Computed values

Crystal & Symmetry & Functional & Remark & Relative energy taking the C2/m atomic ordering with 42% unlike-species pairs as zero [meV atom⁻¹] \\
\hline
ordered In$_{0.75}$Al$_{0.25}$Sb & P2/m & DFT (r2SCAN) & doubtful: it includes the strain energy of another functional's geometry & 2.193 \\